DFT results

Crystal	Symmetry	System	Method	Remark	Result
Ta₃Te₄	#176	(0001) surface plane, 5.3 Å slab	HSE06	-	theoretical band gap 0.00 eV
TiTa6W5	Immm	neutral Ti-on-W antisite (site 1 of 3), 24-atom cell	MS1	-	density of states N(E) averaged over approximately EF ± 0.4 eV 0.956 states/eV per atom
Nb3Ir4Zn	P4/mmm	(110) surface, 4.0 Å film	r2SCAN	-	⟨dNN⟩ 2.552 angstrom; geometric slab thickness excluding atomic radii 2.510 angstrom; minimum interatomic distance 2.464 angstrom
VNiGa	#107	-	r2SCAN	-	formation energy per atom -0.28 eV per atom
Sr₂Bi₂O₂Te₃	#12	neutral Te_{Bi} center, supercell size: 27 atoms, reference: pure elements	HSE06	doubtful: it includes the strain energy of another functional's geometry	energy of formation 1.76 eV
W₃Cr₂	#123	(110) surface plane, 8.6 Å slab	PBEsol	-	theoretical band gap 0.00 eV
Ga₄AlN₂P₃	#160	(112̄0) surface plane, 7.2 Å slab	r2SCAN+SOC	doubtful: it includes the strain energy of another functional's geometry	surface energy γ 0.56 J m⁻²
ThCd₂	#191	(101̄1) surface plane, 15.9 Å slab	rev-vdW-DF2	doubtful	density of states N(E) averaged over approximately EF ± 0.2 eV 0.750 states/eV per atom
Ti₂Fe₃Sb₂	#160	Bi_{Sb} center (13-fold site), 1/8 substitution	PBEsol	-	theoretical widest band gap in the vicinity of the Fermi level 0.592 eV; theoretical occupied-unoccupied gap 0.592 eV
TiMoMn₄	#216	neutral Ti_{Mo} center, supercell size: 24 atoms, reference: pure elements	LDA	doubtful: it includes the strain energy of another functional's geometry	energy of formation -0.72 eV
Hf₃RhCu₂Al₃	#157	neutral Rh_{Al} center, supercell size: 54 atoms	PBEsol	-	density of states N(E) averaged over approximately EF ± 0.4 eV 0.677 states/eV per atom
Rb₂Ga₂As₂O	#12	-	optB88-vdW	doubtful	hole effective mass (harmonic mean over directions) 0.433 m_0
AgCo₄MnSe₈	#216	-	r2SCAN-L	-	density of states N(E) averaged over approximately EF ± 0.4 eV 0.344 states/eV per atom; spin polarization P close to the Fermi level 39.37 %; maximum local spin moment 3.928 Bohr magnetons
BaNi₃Ga₂	#2	(001) surface plane, 13.9 Å slab	SevenNet-l3i5 (machine-learned potential)	doubtful	surface energy γ 0.43 J m⁻²
In5SnSb2AsTe	P1	-	PBEsol+D3	-	theoretical band gap 0.00 eV
zinc-blende MgSe	F-43m	Rh substituting for Mg, 1 in 27	r2SCAN	-	theoretical occupied-unoccupied gap 1.224 eV
Zr6BI12	R-3	Nb substituting for Zr, 1 in 12	r2SCAN	doubtful: the average over energy may be far from the value at the Fermi level itself, and can even change the other way	density of states N(E) averaged over approximately EF ± 0.4 eV 0.223 states/eV per atom
Ba₂IrPdIn₄	#38	(110) surface plane, 9.8 Å slab	TASK	-	density of states N(E) averaged over approximately EF ± 0.2 eV 0.487 states/eV per atom
Sc₄Ru₂GaSn	#166	-	optB86b-vdW	-	density of states N(E) averaged over approximately EF ± 0.4 eV 0.528 states/eV per atom
Sr₂CaIn₂As₄	#2	neutral In_{As} center (next to 1 Ca, 3 In and 3 Sr), supercell size: 36 atoms	HSE06	-	theoretical widest band gap in the vicinity of the Fermi level 0.479 eV; theoretical occupied-unoccupied gap 0.479 eV
AuNbS₃	#63	neutral Hᵢ center, supercell size: 30 atoms	r2SCAN	-	maximum displacement of a host atom from its unrelaxed position 0.121 angstrom
WNi₅PtCu₅	#8	-	EAM (force field)	doubtful: it relaxed to a cell whose proportions differ from the given one's by over 8%	transverse wave speed cT in a polycrystalline solid 2.117 km s⁻¹; Debye temperature from elastic constants 312.3 K
Ta4AlSi	P4/mcc	neutral B interstitial, 24-atom cell	PBEsol	-	density of states N(E) averaged over approximately EF ± 0.4 eV 0.561 states/eV per atom
RbCuO	#139	Cd_{Cu} center, 1/12 substitution	PBEsol	-	substitution energy E_sub 1.11 eV